First-principles data

[r2SCAN] a-InGaZnO₄ (cooling rate 3 K/ps), O atom (bonded to 2 In, 1 Ga and 1 Zn at 1.95 to 2.15 Å), quenched, defect-free, sample ID 4 (remark: such values missed their lab check; a learned potential made the glass): ¹⁷O quadrupolar coupling constant C_Q = 2.19 MHz, asymmetry parameter η of the electric field gradient tensor = 0.40
[r²SCAN+rVV10] F₂/OH:4H-SiC(0001), with each top-layer Si bonded to a single OH, molecularly adsorbed at 1.02 per nm² (remark: not checked against measurements; an idealized termination; at best metastable, as a reacted form is lower in r2SCAN+rVV10): adsorbate binding energy Eb (more negative = stronger binding) = -0.18 eV
[r²SCAN+rVV10//rev-vdW-DF2] the reaction Rh(EtCp)(cod)* + O* → Rh(cyclo[CH2CH2CHCHCH2CHCHCH])(EtCp)* + OH* on Rh(111), cod: 1,5-cyclooctadiene (remark: this method puts whole depositions too far uphill; the slab's lower magnetic state isn't used): reaction energy with each species adsorbed separately = -1.84 eV
[HSE06-D3(BJ)//r²SCAN+rVV10] H-covered Si(001)-2×1, strained by −3.0% in its plane, neutral Pb atom on Si's site, 2.22 nm² cell (remark: r2SCAN+rVV10 missed its lab check): segregation energy from the ninth atomic layer to the sixth atomic layer (negative if favourable) = -0.01 eV
[r²SCAN + transition-state theory with r²SCAN vibrations] AuAl (No. 11), substitutional Au on the Al sublattice paired with a single Al vacancy, unit cell angle β = 92° (remark: this method missed its lab check on diffusion in compounds; a lower path may exist): log D_defect (D in cm²/s, base 10) at 300 °C across (001) = -10.1
[r²SCAN+rVV10] 5-layer stack of WSe2 in AbA BcB CbC AcA CbC stacking, anion positions in capital letters, lowest atomic plane first (remark: not checked against measurements): E_VBM(Γ) − E_vac (top side) = -5.080 eV, layer-projected weight of the valence band maximum (VBM) on layer 1 from the bottom = 6 %, layer-projected weight of the valence band maximum (VBM) on layer 2 from the bottom = 30 %, layer-projected weight of the valence band maximum (VBM) on layer 3 from the bottom = 40 %, layer-projected weight of the valence band maximum (VBM) on layer 4 from the bottom = 20 %, layer-projected weight of the valence band maximum (VBM) on layer 5 from the bottom = 4 %
[ωB97M(2)//PBE0-D3(BJ)] gas-phase reaction In(NMe2)2(OiPr) → In(NMe2)2 + OiPr (remark: not checked against measurements): BDE at 298 K = 315.0 kJ mol⁻¹
[harmonic transition-state theory on RPBE//rev-vdW-DF2] bond scission of adsorbed SiICH₃ that gives CH₃* and SiI* on the Si-terminated (101̄2) surface of TaSi₂ (remark: the surface itself rearranges): decadic logarithm of the forward rate coefficient in s⁻¹ at 200 °C = 1.8, decadic logarithm of the forward rate coefficient in s⁻¹ at 300 °C = 3.6, decadic logarithm of the forward rate coefficient in s⁻¹ at 400 °C = 4.8, 300 °C reverse rate constant per site at unit coverages, log10(k/s⁻¹) = 1.0
[r²SCAN ΔSCF on r²SCAN+rVV10 geometries] partially F-terminated AlN(0001) (three F to every four top Al atoms), surface Al atom (bonded to 3 N, and to Cl of the adsorbate; 1.7 Å below the adsorbate-free surface's top heavy atom) beside reacted HCl (split into Cl (on Al) and H (on F)), 1.00 nm⁻² coverage (remark: its lab check passed, but had no case like this; the slab has an unscreened polarization field; the slab's own field lowers the top's lines by roughly 0.55 eV against the substrate's; its calibration, in a metal, may not carry over; other products may be lower): Al 2p3/2 BE (vs. E_vac of the adsorbate-free surface, one-point calibration to experiment) = 80.23 eV
[harmonic transition-state theory on RPBE//rev-vdW-DF2] elementary step Al(CH₃)₂ClF* + * → Al(CH₃)₂Cl* + F* on Al₃Ta(110) with Al termination (remark: the barrier may be too low, as DFT didn't follow the whole path): decadic logarithm of the forward rate coefficient in s⁻¹ at 200 °C = -0.2, decadic logarithm of the forward rate coefficient in s⁻¹ at 300 °C = 2.0, decadic logarithm of the forward rate coefficient in s⁻¹ at 400 °C = 3.6, 300 °C reverse rate constant per site at unit coverages, log10(k/s⁻¹) = 7.1
[B3LYP-D4/C-PCM] wet chemical oxidation of the In-As bond in InAs (cluster model InCl₂(H₂O)-AsH₂) by aqueous H₂O₂, stepwise oxidation mechanism, 3 additional explicit waters, etchant concentration 1 mol/L (remark: this method missed its lab check; B3LYP-D4 and ωB97M-V disagree, so the saddle may be misplaced; the metal has fewer neighbors than in many solids, so may react far more easily than its film; the metal may hold too few waters; ωB97M-V's barriers on metals are below measured ones): Gibbs energy change at 25 °C on going from the structure at the foot of the ωB97M-V barrier to the one at its top = 78.2 kJ mol⁻¹
[B3LYP-D4/C-PCM] Zr–N bond cleavage in Zr(OH)₃-NH₂ (a cluster model of an oxidized zirconium nitride surface) by HF in aqueous solution, with 3 extra explicit water molecules and 1 M etchant, route where the new group first attaches to the metal (remark: this method missed its lab check; the metal has fewer neighbors than in many solids, so may react far more easily than its film; the metal may hold too few waters; ωB97M-V's barriers on metals are below measured ones): Gibbs energy change at 25 °C on going from the structure at the foot of the ωB97M-V barrier to the one at its top = 49.3 kJ mol⁻¹
[HSE06 ΔSCF] atomistic model 4 of SiO₂ on the basal planes of 4H-SiC, O atom (bonded to 1 H at 1.00 Å and 2 Si at 1.75 to 1.78 Å; bonded to the added H; 0.9 Å into the amorphous SiO2 from the interface at the Si face (0001) of 4H-SiC) at a regular C-C bond with added H (charge +1; 0.2 Å into the 4H-SiC from the interface at the Si face (0001) of 4H-SiC) in a stack (remark: atoms' shifts narrowly missed their lab check; one small model of the interface; the passivant doesn't stay bonded at the defect): oxygen 1s binding energy minus its average over the interior of the amorphous SiO₂ lacking the defect = 2.31 eV
[r²SCAN+rVV10] bare germanium (001) surface with a 2×1 reconstruction, gain peak (mostly the symmetric Si-H stretch of SiH2 bonded to Ge and Si) in the infrared difference spectrum (after less before, reacting groups only, field normal to the surface, 20 cm-1 line width) of the step Si2H6(g) → Si2H5* + H* (at neighbouring atoms of two dimers in one row (bare Ge and bare Ge)), 2.6 nm² surface cell (remark: not checked against measurements; this method's intensities are noisy on Si and Ge, and weak ones by twofold or more; the product may have lower forms): infrared intensity per cell of a single line as high as the gain peak = 16 km/mol
[RPBE] Pd2Al3 (P-3m1), Al vacancy (remark: the same calculation in r2SCAN missed its lab check on diffusion in compounds): effective defect formation energy in the stoichiometric compound at 300 °C = 1.69 eV
[r²SCAN ΔSCF on HSE06 geometries] amorphous In₃GaZn₂O₈ with an amorphous Al₂O₃ overlayer, O atom (bonded to 1 Ga at 1.81 Å, 1 Zn at 1.87 Å and 1 In at 2.15 Å; 4.9 Å from the defect's centre; 1.8 Å into the amorphous In3GaZn2O8 from the interface) at an O vacancy (charge 0; 0.1 Å into the amorphous In3GaZn2O8 from the interface) in a stack (remark: atoms' shifts narrowly missed their lab check; one small model of the interface; not converged with the cell's size): oxygen 1s binding energy minus its average over the interior of the amorphous In₃GaZn₂O₈ lacking the defect = -0.73 eV